Relaxed structures from a DFT study of an Al vacancy near the interface of pseudomorphic Al0.25Ga0.75N on GaN(0001)

They can include metastable forms and reference structures, such as a clean host or a free molecule. Learned potentials proposed many of the starting structures, and made any amorphous part.

A periodic cell (Al19Ga140N160, net moment 1 μB), relaxed in HSE06:
319
Lattice="12.7344 0 0 0 11.0283 0 0 0 25.7721" pbc="T T T"
N -0.001 1.843 0.715
N 3.182 1.84 0.672
N 6.366 1.841 0.716
N 9.55 1.84 0.672
N 1.589 4.596 0.716
N 4.776 4.594 0.718
N 7.956 4.594 0.718
N 11.144 4.596 0.716
N -0.001 7.354 0.672
N 3.182 7.356 0.717
N 6.366 7.353 0.661
N 9.551 7.356 0.717
N 1.592 10.11 0.716
N 4.771 10.11 0.716
N 7.961 10.111 0.716
N 11.14 10.11 0.716
Ga 1.595 0.923 1.339
Ga 4.769 0.923 1.34
Ga 7.963 0.923 1.339
Ga 11.137 0.923 1.339
Ga 3.181 3.671 1.341
Ga 9.551 3.672 1.341
Ga 1.585 6.437 1.341
Ga 4.78 6.438 1.336
Ga 7.952 6.438 1.336
Ga 11.147 6.437 1.341
Ga -0.001 9.187 1.34
Ga 6.366 9.185 1.334
Ga -0.001 3.677 1.353
Ga 6.366 3.676 1.354
Ga 3.182 9.193 1.353
Ga 9.55 9.193 1.353
N 1.592 0.921 3.295
N 4.772 0.921 3.295
N 7.96 0.921 3.295
N 11.14 0.921 3.295
N -0.001 3.677 3.304
N 3.182 3.675 3.296
N 6.366 3.677 3.304
N 9.55 3.675 3.296
N 1.589 6.435 3.296
N 4.776 6.435 3.293
N 7.955 6.435 3.293
N 11.143 6.435 3.296
N -0.001 9.189 3.296
N 3.182 9.191 3.303
N 6.366 9.188 3.292
N 9.55 9.191 3.303
Ga -0.001 1.838 3.933
Ga 3.182 1.839 3.936
Ga 6.366 1.838 3.933
Ga 9.55 1.839 3.936
Ga 1.591 4.596 3.933
Ga 4.773 4.597 3.932
Ga 7.959 4.597 3.932
Ga 11.141 4.596 3.933
Ga -0.001 7.353 3.936
Ga 3.183 7.352 3.932
Ga 6.366 7.353 3.934
Ga 9.549 7.352 3.932
Ga 1.59 10.111 3.933
Ga 4.776 10.11 3.931
Ga 7.956 10.11 3.931
Ga 11.142 10.111 3.933
N -0.001 1.838 5.888
N 3.182 1.839 5.889
N 6.366 1.838 5.888
N 9.55 1.839 5.889
N 1.591 4.596 5.888
N 4.774 4.596 5.887
N 7.958 4.596 5.887
N 11.141 4.596 5.888
N -0.001 7.353 5.89
N 3.183 7.352 5.887
N 6.366 7.352 5.888
N 9.55 7.352 5.887
N 1.591 10.11 5.888
N 4.775 10.11 5.887
N 7.957 10.11 5.886
N 11.142 10.11 5.888
Ga 1.59 0.919 6.524
Ga 4.774 0.919 6.523
Ga 7.957 0.919 6.523
Ga 11.142 0.919 6.524
Ga -0.001 3.676 6.524
Ga 3.183 3.677 6.524
Ga 6.366 3.677 6.524
Ga 9.549 3.677 6.524
Ga 1.591 6.433 6.524
Ga 4.774 6.433 6.524
Ga 7.958 6.433 6.524
Ga 11.141 6.433 6.524
Ga -0.001 9.191 6.524
Ga 3.183 9.191 6.524
Ga 6.366 9.191 6.523
Ga 9.549 9.191 6.524
N 1.59 0.919 8.478
N 4.774 0.918 8.477
N 7.958 0.918 8.477
N 11.142 0.919 8.478
N 3.182 3.676 8.479
N 6.366 3.676 8.481
N 9.549 3.676 8.479
N 12.733 3.676 8.481
N 1.591 6.433 8.479
N 4.774 6.433 8.478
N 7.958 6.433 8.478
N 11.141 6.433 8.479
N 3.182 9.19 8.48
N 6.366 9.19 8.477
N 9.55 9.19 8.48
N 12.733 9.191 8.478
Ga -0.001 1.837 9.116
Ga 3.183 1.837 9.113
Ga 6.366 1.836 9.115
Ga 9.549 1.837 9.113
Ga 1.591 4.595 9.115
Ga 4.773 4.596 9.116
Ga 7.959 4.596 9.116
Ga 11.14 4.595 9.115
Ga -0.001 7.352 9.112
Ga 3.183 7.351 9.116
Ga 6.366 7.352 9.113
Ga 9.549 7.351 9.116
Ga 1.589 10.11 9.115
Ga 4.776 10.11 9.115
Ga 7.956 10.11 9.115
Ga 11.143 10.11 9.115
N -0.001 1.835 11.072
N 3.183 1.836 11.066
N 6.366 1.833 11.069
N 9.55 1.837 11.066
N 1.592 4.595 11.071
N 4.771 4.596 11.072
N 7.96 4.596 11.072
N 11.139 4.596 11.071
N 3.183 7.349 11.072
N 9.549 7.349 11.072
N -0.001 7.352 11.065
N 6.366 7.351 11.066
N 1.588 10.111 11.07
N 4.777 10.11 11.069
N 7.955 10.11 11.069
N 11.144 10.111 11.07
Ga 1.592 0.919 11.71
Ga 4.773 0.918 11.711
Ga 7.959 0.919 11.711
Ga 11.139 0.919 11.71
Ga 3.181 3.672 11.708
Ga 6.366 3.672 11.695
Ga 9.55 3.672 11.709
Ga 12.733 3.675 11.699
Ga 1.588 6.433 11.708
Ga 4.777 6.434 11.71
Ga 7.955 6.434 11.71
Ga 11.144 6.433 11.708
Ga -0.001 9.188 11.71
Ga 3.183 9.191 11.696
Ga 6.366 9.188 11.71
Ga 9.549 9.191 11.696
N 6.366 3.67 13.641
N 12.733 3.676 13.647
N 3.181 9.192 13.641
N 9.55 9.192 13.641
N 1.62 0.936 13.67
N 4.744 0.934 13.669
N 7.988 0.934 13.669
N 11.112 0.936 13.67
N 3.18 3.638 13.668
N 9.552 3.639 13.668
N 1.558 6.449 13.667
N 4.804 6.449 13.672
N 7.928 6.449 13.672
N 11.173 6.449 13.667
N 6.366 9.154 13.667
N 12.733 9.155 13.669
Al 3.183 1.834 14.274
Ga 6.366 1.833 14.29
Al 9.549 1.835 14.274
Ga 12.733 1.839 14.287
Ga 1.589 4.593 14.287
Ga 4.776 4.586 14.277
Ga 7.956 4.587 14.278
Ga 11.142 4.594 14.287
Ga 3.177 7.358 14.276
Al 6.366 7.356 14.271
Ga 9.554 7.358 14.277
Al 12.733 7.353 14.271
Ga 1.593 10.108 14.287
Ga 4.774 10.105 14.293
Ga 7.958 10.106 14.293
Ga 11.139 10.108 14.287
N 3.182 1.835 16.168
N 9.55 1.836 16.168
N -0.001 1.876 16.244
N 6.366 1.865 16.246
N 1.561 4.579 16.245
N 4.806 4.566 16.231
N 7.926 4.568 16.232
N 11.17 4.58 16.245
N 3.176 7.392 16.23
N 6.366 7.353 16.174
N 9.555 7.393 16.23
N 12.733 7.354 16.166
N 1.619 10.093 16.244
N 4.74 10.086 16.238
N 7.993 10.087 16.237
N 11.114 10.093 16.244
Ga 1.597 0.923 16.845
Ga 11.134 0.924 16.846
Ga 3.182 3.662 16.843
Al 6.366 3.667 16.837
Ga 9.549 3.663 16.844
Al 12.733 3.678 16.843
Ga 1.583 6.44 16.843
Ga 4.784 6.439 16.793
Ga 7.947 6.44 16.798
Ga 11.148 6.441 16.843
Ga -0.001 9.184 16.847
Al 3.185 9.194 16.841
Al 9.548 9.194 16.842
Ga 4.766 0.911 16.855
Ga 7.966 0.912 16.856
Ga 6.367 9.181 16.912
N 6.366 3.664 18.737
N 12.732 3.68 18.738
N 4.539 6.292 18.713
N 8.182 6.3 18.717
N 3.175 9.2 18.738
N 9.558 9.202 18.737
N 1.614 0.939 18.805
N 11.117 0.94 18.805
N 4.724 0.954 18.81
N 8.009 0.956 18.809
N 3.163 3.624 18.804
N 9.567 3.627 18.805
N 1.541 6.454 18.803
N 11.189 6.456 18.804
N -0.001 9.158 18.808
N 6.369 9.272 18.794
Al 3.172 1.828 19.41
Ga 6.367 1.817 19.404
Al 9.56 1.831 19.41
Ga -0.001 1.85 19.409
Ga 4.778 4.516 19.433
Ga 7.952 4.523 19.433
Ga 1.58 4.596 19.409
Ga 11.151 4.597 19.408
Ga 3.133 7.403 19.428
Ga 9.595 7.403 19.427
Al 12.732 7.362 19.409
Ga 1.595 10.114 19.41
Ga 4.795 10.091 19.404
Ga 7.94 10.093 19.404
Ga 11.137 10.114 19.41
N 3.175 1.84 21.303
N 9.558 1.841 21.303
N -0.001 7.358 21.301
N -0.001 1.879 21.371
N 6.366 1.877 21.369
N 1.557 4.582 21.37
N 4.803 4.564 21.377
N 7.928 4.565 21.377
N 11.175 4.582 21.37
N 3.172 7.397 21.374
N 9.56 7.397 21.374
N 1.622 10.093 21.372
N 4.732 10.102 21.375
N 8.001 10.103 21.375
N 11.111 10.093 21.372
N 6.366 7.351 21.571
Ga 1.595 0.924 21.976
Ga 4.762 0.93 21.971
Ga 7.971 0.93 21.971
Ga 11.138 0.924 21.976
Ga 3.17 3.66 21.98
Al 6.366 3.669 21.987
Ga 9.562 3.661 21.979
Al 12.733 3.678 21.975
Ga 1.573 6.439 21.978
Ga 4.732 6.412 21.979
Ga 8 6.412 21.978
Ga 11.159 6.44 21.978
Ga -0.001 9.187 21.976
Al 3.184 9.201 21.981
Ga 6.367 9.239 21.961
Al 9.549 9.201 21.981
N 1.624 0.941 23.933
N 4.738 0.944 23.932
N 7.994 0.945 23.932
N 11.109 0.941 23.933
N 3.179 3.638 23.934
N 9.553 3.638 23.934
N -0.001 3.679 23.869
N 6.366 3.678 23.875
N 4.798 6.449 23.937
N 7.934 6.449 23.937
N 1.554 6.455 23.933
N 11.178 6.455 23.933
N -0.001 9.152 23.933
N 3.181 9.193 23.873
N 6.366 9.164 23.935
N 9.551 9.193 23.873
Ga -0.001 1.845 24.535
Al 3.181 1.839 24.545
Ga 6.366 1.842 24.536
Al 9.551 1.839 24.545
Ga 1.585 4.595 24.537
Ga 4.777 4.588 24.541
Ga 7.956 4.588 24.54
Ga 11.148 4.595 24.537
Al -0.001 7.356 24.546
Ga 3.177 7.362 24.54
Al 6.366 7.357 24.529
Ga 9.556 7.362 24.539
Ga 1.594 10.11 24.536
Ga 4.768 10.113 24.535
Ga 7.965 10.113 24.535
Ga 11.139 10.11 24.536

A periodic cell (Al19Ga140N160, charge -1, net moment 2 μB), relaxed in HSE06:
319
Lattice="12.7344 0 0 0 11.0283 0 0 0 25.7721" pbc="T T T"
N 3.18 1.838 0.67
N 6.365 1.84 0.714
N 9.549 1.839 0.671
N 12.732 1.841 0.715
N 1.587 4.595 0.714
N 4.774 4.593 0.713
N 7.955 4.593 0.716
N 11.142 4.595 0.715
N 3.18 7.355 0.712
N 6.365 7.352 0.657
N 9.55 7.356 0.717
N 12.732 7.353 0.671
N 1.591 10.108 0.715
N 4.77 10.109 0.712
N 7.96 10.11 0.714
N 11.139 10.109 0.716
Ga 1.594 0.922 1.333
Ga 4.768 0.921 1.332
Ga 7.961 0.922 1.333
Ga 11.136 0.923 1.335
Ga 3.18 3.671 1.332
Ga 6.363 3.675 1.346
Ga 9.549 3.671 1.335
Ga 12.732 3.677 1.347
Ga 1.585 6.436 1.333
Ga 4.779 6.437 1.326
Ga 7.949 6.437 1.329
Ga 11.146 6.436 1.336
Ga 3.182 9.19 1.345
Ga 6.364 9.184 1.326
Ga 9.548 9.192 1.347
Ga 12.732 9.185 1.335
N 1.591 0.92 3.293
N 4.771 0.92 3.292
N 7.959 0.92 3.293
N 11.139 0.92 3.294
N 3.181 3.674 3.292
N 6.365 3.676 3.3
N 9.549 3.674 3.294
N 12.732 3.676 3.302
N 1.588 6.434 3.292
N 4.776 6.435 3.288
N 7.954 6.435 3.29
N 11.142 6.434 3.294
N 3.181 9.19 3.3
N 6.365 9.188 3.288
N 9.549 9.191 3.301
N 12.732 9.188 3.294
Ga 3.182 1.838 3.931
Ga 6.365 1.837 3.928
Ga 9.549 1.838 3.932
Ga 12.733 1.837 3.929
Ga 1.591 4.596 3.928
Ga 4.772 4.596 3.926
Ga 7.957 4.596 3.927
Ga 11.14 4.596 3.93
Ga 3.182 7.351 3.926
Ga 6.365 7.352 3.929
Ga 9.548 7.351 3.928
Ga 12.733 7.352 3.932
Ga 1.589 10.11 3.928
Ga 4.775 10.109 3.926
Ga 7.955 10.109 3.927
Ga 11.142 10.11 3.929
N 3.182 1.838 5.886
N 6.365 1.838 5.884
N 9.549 1.838 5.887
N 12.733 1.838 5.885
N 1.591 4.595 5.885
N 4.773 4.595 5.883
N 7.958 4.595 5.884
N 11.141 4.595 5.886
N 3.182 7.352 5.883
N 6.366 7.352 5.884
N 9.549 7.352 5.884
N 12.733 7.352 5.887
N 1.59 10.109 5.885
N 4.774 10.109 5.883
N 7.957 10.109 5.884
N 11.141 10.11 5.886
Ga 1.59 0.919 6.523
Ga 4.774 0.918 6.522
Ga 7.957 0.918 6.522
Ga 11.141 0.919 6.523
Ga 3.182 3.676 6.522
Ga 6.365 3.676 6.522
Ga 9.549 3.677 6.523
Ga 12.733 3.676 6.523
Ga 1.591 6.433 6.522
Ga 4.773 6.433 6.521
Ga 7.957 6.433 6.522
Ga 11.14 6.433 6.523
Ga 3.182 9.19 6.521
Ga 6.365 9.19 6.521
Ga 9.549 9.19 6.522
Ga 12.733 9.191 6.523
N 1.59 0.919 8.476
N 4.774 0.918 8.474
N 7.957 0.918 8.475
N 11.142 0.919 8.476
N 3.182 3.676 8.475
N 6.366 3.676 8.477
N 9.549 3.676 8.476
N 12.733 3.676 8.479
N 1.591 6.433 8.475
N 4.774 6.433 8.474
N 7.958 6.433 8.475
N 11.141 6.433 8.476
N -0.001 9.19 8.476
N 3.182 9.19 8.477
N 6.366 9.19 8.474
N 9.55 9.19 8.478
Ga -0.001 1.837 9.119
Ga 3.183 1.838 9.115
Ga 6.365 1.836 9.116
Ga 9.549 1.837 9.115
Ga 1.592 4.596 9.118
Ga 4.773 4.596 9.117
Ga 7.958 4.596 9.118
Ga 11.14 4.595 9.118
Ga -0.001 7.352 9.115
Ga 3.183 7.35 9.117
Ga 6.366 7.352 9.114
Ga 9.549 7.35 9.118
Ga 1.59 10.11 9.117
Ga 4.775 10.109 9.117
Ga 7.956 10.11 9.117
Ga 11.143 10.11 9.117
N 0 1.835 11.071
N 3.183 1.837 11.064
N 6.366 1.834 11.067
N 9.55 1.837 11.064
N 1.593 4.596 11.07
N 4.772 4.596 11.068
N 7.96 4.596 11.07
N 11.14 4.596 11.07
N 3.183 7.349 11.068
N 9.55 7.348 11.07
N 0 7.352 11.064
N 6.366 7.352 11.062
N 1.589 10.111 11.069
N 4.777 10.11 11.067
N 7.955 10.11 11.068
N 11.145 10.111 11.069
Ga 1.594 0.919 11.716
Ga 4.773 0.918 11.716
Ga 7.959 0.919 11.715
Ga 11.14 0.92 11.715
Ga 0 3.676 11.705
Ga 3.183 3.673 11.716
Ga 6.364 3.674 11.702
Ga 9.55 3.673 11.714
Ga 1.59 6.434 11.716
Ga 4.777 6.434 11.716
Ga 7.954 6.435 11.716
Ga 11.145 6.434 11.714
Ga 0 9.188 11.715
Ga 3.184 9.189 11.703
Ga 6.365 9.187 11.716
Ga 9.55 9.191 11.701
N 0 3.677 13.649
N 6.365 3.671 13.641
N 3.183 9.189 13.641
N 9.552 9.192 13.64
N 1.621 0.936 13.67
N 4.744 0.935 13.667
N 7.988 0.936 13.667
N 11.113 0.936 13.671
N 3.182 3.64 13.668
N 9.552 3.64 13.668
N 1.561 6.449 13.668
N 4.805 6.449 13.666
N 11.174 6.45 13.668
N 7.926 6.45 13.672
N 0 9.155 13.67
N 6.366 9.154 13.666
Ga 0.001 1.84 14.295
Al 3.185 1.837 14.282
Ga 6.365 1.836 14.298
Al 9.548 1.836 14.28
Ga 1.593 4.595 14.299
Ga 4.777 4.595 14.3
Ga 7.953 4.589 14.287
Ga 11.143 4.595 14.295
Al 0.003 7.352 14.28
Ga 3.187 7.354 14.301
Al 6.359 7.355 14.289
Ga 9.552 7.357 14.286
Ga 1.597 10.106 14.296
Ga 4.774 10.105 14.301
Ga 7.957 10.106 14.299
Ga 11.14 10.107 14.294
N 3.182 1.835 16.169
N 9.552 1.839 16.169
N 0 1.876 16.247
N 6.367 1.863 16.247
N 1.562 4.58 16.248
N 4.808 4.566 16.236
N 7.924 4.569 16.235
N 11.171 4.581 16.248
N 0 7.353 16.169
N 3.181 7.392 16.237
N 6.361 7.354 16.175
N 9.554 7.393 16.234
N 1.62 10.092 16.246
N 4.738 10.087 16.237
N 7.998 10.091 16.235
N 11.116 10.094 16.245
Al 6.359 3.669 16.847
Ga 7.932 6.446 16.809
Al 9.547 9.196 16.845
Ga 1.602 0.923 16.854
Ga 4.765 0.908 16.864
Ga 7.965 0.913 16.862
Ga 11.134 0.926 16.851
Al 0.002 3.681 16.85
Ga 3.19 3.668 16.863
Ga 9.546 3.668 16.851
Ga 1.595 6.443 16.863
Ga 4.787 6.436 16.922
Ga 11.148 6.444 16.851
Ga 0.002 9.181 16.853
Al 3.188 9.185 16.852
Ga 6.367 9.175 16.922
N 6.356 3.659 18.74
N 12.728 3.679 18.742
N 8.185 6.301 18.72
N 3.177 9.189 18.742
N 9.561 9.208 18.74
N 1.61 0.926 18.811
N 11.117 0.942 18.809
N 4.717 0.953 18.814
N 8.015 0.975 18.812
N 3.15 3.603 18.812
N 9.565 3.635 18.809
N 4.664 6.346 18.786
N 1.528 6.457 18.812
N 11.183 6.46 18.809
N 12.731 9.157 18.811
N 6.385 9.325 18.786
Ga 0.003 1.85 19.409
Al 3.168 1.828 19.411
Ga 6.356 1.826 19.399
Al 9.561 1.841 19.411
Ga 7.932 4.528 19.425
Ga 1.59 4.601 19.4
Ga 4.761 4.597 19.399
Ga 11.149 4.601 19.408
Ga 3.214 7.343 19.396
Al 0.003 7.359 19.41
Ga 9.587 7.407 19.427
Ga 1.606 10.096 19.409
Ga 4.795 10.082 19.396
Ga 7.946 10.115 19.401
Ga 11.14 10.116 19.41
N 3.171 1.833 21.308
N 9.558 1.843 21.306
N 12.728 7.358 21.306
N 6.364 1.873 21.372
N 12.732 1.878 21.374
N 1.553 4.579 21.372
N 4.796 4.555 21.378
N 7.925 4.563 21.377
N 11.172 4.582 21.374
N 3.167 7.393 21.376
N 9.558 7.398 21.378
N 1.619 10.09 21.376
N 4.73 10.099 21.377
N 8.004 10.107 21.379
N 11.11 10.094 21.376
N 6.368 7.35 21.582
Ga 4.732 6.407 21.944
Ga 6.366 9.237 21.946
Ga 1.594 0.919 21.972
Ga 4.76 0.925 21.964
Ga 7.967 0.932 21.967
Ga 11.137 0.925 21.973
Al -0.001 3.679 21.97
Ga 3.172 3.66 21.967
Al 6.354 3.67 21.974
Ga 9.557 3.663 21.974
Ga 1.578 6.44 21.965
Ga 7.995 6.41 21.971
Ga 11.157 6.44 21.975
Ga -0.001 9.185 21.972
Al 3.183 9.189 21.969
Al 9.547 9.202 21.979
N 1.621 0.938 23.935
N 4.737 0.942 23.932
N 7.993 0.944 23.934
N 11.107 0.939 23.935
N 3.176 3.634 23.934
N 9.551 3.637 23.935
N 6.365 3.675 23.873
N 12.73 3.676 23.869
N 4.797 6.446 23.931
N 7.935 6.446 23.939
N 1.551 6.453 23.932
N 11.176 6.454 23.935
N 3.179 9.191 23.871
N 6.366 9.163 23.931
N 9.551 9.192 23.875
N 12.731 9.151 23.935
Al 3.179 1.838 24.538
Ga 6.363 1.842 24.527
Al 9.55 1.838 24.541
Ga 12.732 1.844 24.53
Ga 1.584 4.594 24.527
Ga 4.773 4.59 24.525
Ga 7.952 4.587 24.533
Ga 11.145 4.594 24.531
Al -0.001 7.353 24.54
Ga 3.178 7.357 24.524
Al 6.362 7.354 24.516
Ga 9.553 7.36 24.534
Ga 1.594 10.107 24.529
Ga 4.767 10.11 24.524
Ga 7.961 10.111 24.527
Ga 11.138 10.108 24.532

A periodic cell (Al19Ga140N160, charge -2, net moment 1 μB), relaxed in HSE06:
319
Lattice="12.7344 0 0 0 11.0283 0 0 0 25.7721" pbc="T T T"
N 6.368 7.351 0.642
N 0 1.841 0.72
N 3.181 1.837 0.674
N 6.367 1.837 0.719
N 9.553 1.837 0.677
N 1.589 4.593 0.718
N 4.776 4.586 0.722
N 7.958 4.585 0.728
N 11.145 4.593 0.721
N 0 7.352 0.677
N 3.178 7.356 0.721
N 9.558 7.357 0.729
N 1.592 10.108 0.719
N 4.768 10.11 0.721
N 7.967 10.111 0.723
N 11.143 10.109 0.722
Ga 1.597 0.92 1.331
Ga 4.77 0.919 1.33
Ga 7.963 0.92 1.332
Ga 11.139 0.921 1.333
Ga 0.001 3.676 1.346
Ga 3.184 3.67 1.33
Ga 6.365 3.672 1.345
Ga 9.551 3.669 1.335
Ga 1.589 6.436 1.332
Ga 4.787 6.438 1.308
Ga 7.947 6.438 1.312
Ga 11.148 6.436 1.335
Ga 0.001 9.184 1.333
Ga 3.184 9.189 1.343
Ga 6.367 9.176 1.308
Ga 9.551 9.191 1.347
N 1.592 0.919 3.296
N 4.772 0.92 3.296
N 7.96 0.921 3.297
N 11.141 0.919 3.297
N -0.001 3.675 3.305
N 3.181 3.673 3.296
N 6.366 3.674 3.305
N 9.552 3.673 3.299
N 1.588 6.433 3.297
N 4.777 6.434 3.284
N 7.956 6.434 3.287
N 11.145 6.433 3.299
N -0.001 9.187 3.297
N 3.182 9.19 3.304
N 6.367 9.186 3.285
N 9.552 9.191 3.307
Ga 0 1.836 3.927
Ga 3.183 1.837 3.929
Ga 6.366 1.837 3.926
Ga 9.55 1.837 3.931
Ga 1.592 4.595 3.926
Ga 4.774 4.598 3.92
Ga 7.959 4.597 3.921
Ga 11.142 4.595 3.928
Ga 3.186 7.349 3.92
Ga 9.548 7.349 3.921
Ga 0 7.351 3.931
Ga 6.366 7.352 3.92
Ga 1.591 10.109 3.926
Ga 4.778 10.107 3.919
Ga 7.955 10.108 3.921
Ga 11.143 10.109 3.928
N -0.001 1.837 5.886
N 3.182 1.838 5.887
N 6.366 1.837 5.885
N 9.55 1.838 5.889
N 1.591 4.595 5.886
N 4.774 4.595 5.882
N 7.959 4.595 5.883
N 11.142 4.595 5.888
N -0.001 7.352 5.888
N 3.183 7.351 5.882
N 6.366 7.352 5.881
N 9.55 7.351 5.883
N 1.59 10.109 5.886
N 4.775 10.109 5.881
N 7.957 10.109 5.882
N 11.142 10.11 5.887
Ga 1.59 0.919 6.521
Ga 4.774 0.917 6.518
Ga 7.957 0.917 6.519
Ga 11.142 0.919 6.522
Ga -0.001 3.676 6.522
Ga 3.183 3.676 6.519
Ga 6.366 3.677 6.517
Ga 9.549 3.677 6.52
Ga 1.592 6.433 6.519
Ga 4.774 6.433 6.516
Ga 7.957 6.433 6.517
Ga 11.14 6.433 6.52
Ga -0.001 9.19 6.521
Ga 3.183 9.189 6.517
Ga 6.366 9.189 6.516
Ga 9.549 9.189 6.518
N 1.589 0.919 8.475
N 4.773 0.919 8.472
N 7.958 0.919 8.473
N 11.142 0.919 8.476
N 3.182 3.676 8.473
N 6.366 3.676 8.474
N 9.549 3.676 8.475
N 12.733 3.676 8.478
N 1.59 6.433 8.474
N 4.774 6.433 8.471
N 7.957 6.433 8.472
N 11.141 6.433 8.475
N 3.182 9.19 8.474
N 6.366 9.19 8.471
N 9.549 9.19 8.476
N 12.733 9.19 8.475
Ga 3.182 1.838 9.113
Ga 6.365 1.836 9.113
Ga 9.549 1.838 9.114
Ga 12.733 1.837 9.119
Ga 1.591 4.596 9.116
Ga 4.773 4.596 9.114
Ga 7.958 4.596 9.115
Ga 11.14 4.596 9.117
Ga 3.182 7.351 9.114
Ga 6.365 7.352 9.111
Ga 9.549 7.35 9.115
Ga 12.733 7.352 9.114
Ga 1.589 10.11 9.115
Ga 4.775 10.11 9.113
Ga 7.956 10.11 9.114
Ga 11.142 10.11 9.116
N 3.181 1.838 11.06
N 6.365 1.834 11.062
N 9.55 1.838 11.062
N 12.732 1.836 11.071
N 1.591 4.596 11.067
N 4.77 4.596 11.064
N 7.96 4.597 11.066
N 11.139 4.596 11.069
N 3.181 7.349 11.063
N 9.549 7.349 11.067
N 6.365 7.352 11.058
N 12.732 7.353 11.062
N 1.586 10.112 11.065
N 4.776 10.111 11.062
N 7.955 10.111 11.064
N 11.144 10.112 11.067
Ga 1.593 0.92 11.717
Ga 4.771 0.92 11.714
Ga 7.958 0.921 11.715
Ga 11.138 0.921 11.718
Ga -0.001 3.677 11.708
Ga 3.181 3.674 11.716
Ga 6.364 3.674 11.7
Ga 9.549 3.674 11.716
Ga 1.588 6.434 11.715
Ga 4.775 6.434 11.714
Ga 7.953 6.435 11.716
Ga 11.143 6.435 11.716
Ga 3.181 9.191 11.699
Ga 6.364 9.188 11.714
Ga 9.549 9.191 11.7
Ga 12.733 9.188 11.716
N 6.365 3.671 13.635
N 12.732 3.678 13.649
N 3.178 9.192 13.632
N 9.552 9.192 13.635
N 1.619 0.937 13.669
N 4.742 0.939 13.662
N 7.987 0.939 13.663
N 11.111 0.937 13.67
N 3.178 3.641 13.664
N 9.55 3.641 13.667
N 1.557 6.45 13.664
N 4.802 6.45 13.66
N 7.924 6.451 13.667
N 11.171 6.451 13.667
N 6.364 9.157 13.659
N 12.732 9.156 13.668
Ga -0.001 1.842 14.301
Al 3.183 1.839 14.286
Ga 6.363 1.837 14.303
Al 9.546 1.838 14.284
Ga 1.591 4.597 14.304
Ga 4.775 4.593 14.298
Ga 7.95 4.59 14.291
Ga 11.141 4.596 14.301
Al 0 7.352 14.284
Ga 3.181 7.357 14.297
Al 6.357 7.356 14.287
Ga 9.549 7.359 14.29
Ga 1.595 10.107 14.3
Ga 4.769 10.108 14.297
Ga 7.958 10.108 14.297
Ga 11.138 10.108 14.299
N 3.179 1.837 16.169
N 9.55 1.842 16.17
N 6.365 1.863 16.247
N 12.732 1.878 16.249
N 1.56 4.582 16.249
N 4.808 4.561 16.224
N 7.922 4.571 16.233
N 3.171 7.398 16.223
N 6.356 7.356 16.166
N 9.55 7.394 16.233
N 12.73 7.354 16.17
N 1.615 10.095 16.246
N 4.728 10.092 16.223
N 8.003 10.095 16.224
N 11.113 10.095 16.247
N 11.168 4.583 16.25
Ga 7.923 6.45 16.815
Ga 1.602 0.925 16.862
Ga 4.763 0.908 16.873
Ga 7.962 0.911 16.873
Ga 11.131 0.928 16.859
Al 0 3.683 16.858
Ga 3.191 3.67 16.873
Al 6.357 3.671 16.854
Ga 9.541 3.67 16.862
Ga 1.595 6.446 16.873
Ga 4.775 6.434 16.91
Ga 11.144 6.447 16.862
Ga -0.001 9.182 16.861
Al 3.186 9.187 16.854
Ga 6.362 9.186 16.909
Al 9.543 9.196 16.852
N 6.357 3.662 18.741
N 12.726 3.679 18.747
N 4.623 6.328 18.748
N 8.191 6.296 18.717
N 3.175 9.191 18.74
N 9.558 9.206 18.742
N 6.38 9.368 18.748
N 1.608 0.926 18.815
N 11.115 0.943 18.813
N 4.713 0.959 18.816
N 8.017 0.98 18.816
N 3.146 3.6 18.816
N 9.564 3.637 18.815
N 1.519 6.459 18.815
N 11.178 6.462 18.815
N 12.727 9.158 18.815
Al 3.168 1.83 19.421
Ga 6.355 1.828 19.407
Al 9.559 1.844 19.421
Ga 0.002 1.85 19.417
Ga 7.928 4.535 19.446
Ga 1.592 4.604 19.407
Ga 4.763 4.608 19.41
Ga 11.147 4.603 19.418
Ga 3.221 7.342 19.407
Ga 9.577 7.406 19.449
Al 12.733 7.358 19.421
Ga 1.608 10.093 19.416
Ga 4.799 10.079 19.406
Ga 7.936 10.11 19.412
Ga 11.134 10.114 19.419
N 3.174 1.833 21.316
N 9.559 1.842 21.314
N 12.732 7.354 21.314
N -0.001 1.877 21.38
N 6.366 1.871 21.378
N 1.556 4.578 21.377
N 4.801 4.557 21.381
N 7.93 4.56 21.389
N 11.176 4.58 21.381
N 3.175 7.39 21.38
N 9.563 7.395 21.391
N 1.622 10.088 21.382
N 4.737 10.094 21.38
N 8.004 10.103 21.383
N 11.112 10.093 21.382
N 6.385 7.341 21.539
Ga 4.812 6.447 21.931
Ga 6.371 9.149 21.933
Ga 1.599 0.918 21.975
Ga 4.767 0.912 21.966
Ga 7.964 0.92 21.969
Ga 11.136 0.923 21.977
Al 0.003 3.68 21.974
Ga 3.185 3.668 21.969
Al 6.357 3.674 21.977
Ga 9.551 3.668 21.981
Ga 1.595 6.442 21.967
Ga 7.934 6.445 21.972
Ga 11.151 6.441 21.982
Ga 0.001 9.181 21.976
Al 3.194 9.182 21.97
Al 9.542 9.196 21.982
N 1.622 0.935 23.941
N 4.737 0.944 23.938
N 7.998 0.946 23.94
N 11.111 0.936 23.942
N 3.175 3.63 23.939
N 9.559 3.631 23.944
N -0.001 3.674 23.875
N 6.368 3.674 23.881
N 1.551 6.451 23.938
N 11.184 6.452 23.944
N 0 9.15 23.941
N 3.182 9.19 23.877
N 9.554 9.19 23.884
N 4.781 6.434 23.954
N 7.962 6.43 23.97
N 6.369 9.184 23.955
Ga 0.001 1.842 24.529
Al 3.183 1.837 24.537
Ga 6.366 1.841 24.525
Al 9.552 1.836 24.542
Ga 1.589 4.594 24.525
Ga 4.774 4.594 24.525
Ga 7.959 4.589 24.535
Ga 11.148 4.593 24.531
Al 0.003 7.35 24.541
Ga 3.187 7.35 24.523
Al 6.367 7.351 24.456
Ga 9.554 7.353 24.537
Ga 1.6 10.102 24.528
Ga 4.777 10.108 24.523
Ga 7.957 10.11 24.527
Ga 11.138 10.104 24.532
